First-principles data

francium sodium thallium chloride Fr$_{2}$NaTlCl$_{6}$ (Fm-3m), neutral Na-on-Tl antisite defect, periodic cell with 40 atoms / r2SCAN-L (remark: doubtful: the cell's symmetry or starting geometry may have kept it from a lower structure) / calculated energy gap between occupied and unoccupied states 0.000 eV
zinc-blende AlP, substitutional Pd on the Al site, 1/27 substitution / PBEsol / calculated energy gap between occupied and unoccupied states 0.000 eV
inverse perovskite Sr$_{3}$SnO / r2SCAN / calculated energy gap between occupied and unoccupied states 0.052 eV
In$_{2}$PAs (Cc), neutral P monovacancy (site 2 of 2), periodic cell with 32 atoms / HSE06 / calculated energy gap between occupied and unoccupied states 0.000 eV
Al8PAs3Sb4 (Pm), neutral Al vacancy (site 5 of 8), 32-atom cell / HSEsol / calculated energy gap between occupied and unoccupied states 0.000 eV
Ga4N2PAs (Pmm2) / HSE06 / calculated energy gap between occupied and unoccupied states 0.000 eV
Ag$_{3}$AsS$_{4}$ (Pmn2$_{1}$), substitutional Bi on the As site, 25% Bi doping / rSCAN / calculated energy gap between occupied and unoccupied states 0.354 eV
tetradymite-type Sb$_{2}$SeTe$_{2}$ (R-3m), substitutional Mo on the Sb site, 1/14 substitution / r2SCAN+rVV10 / calculated energy gap between occupied and unoccupied states 0.146 eV
NiCN2 (Cmcm), P substituting for N, 1 in 16 / HSE06 / calculated energy gap between occupied and unoccupied states 1.907 eV / highest spin moment of any atom 1.626 Bohr magnetons
In$_{6}$P$_{2}$AsSb$_{3}$ (Pm) / PBEsol / calculated energy gap between occupied and unoccupied states 0.000 eV
scandium aluminum nitride ScAl$_{4}$N$_{5}$ (I-4m2), substitutional Er on the Sc site, 1/5 substitution / HSE06 / calculated energy gap between occupied and unoccupied states 3.749 eV / total spin moment m$_{s}$ of the cell 3 Bohr magnetons / highest spin moment of any atom 2.972 Bohr magnetons
PbSnSeTe (R-3m) / TPSS / calculated energy gap between occupied and unoccupied states 0.184 eV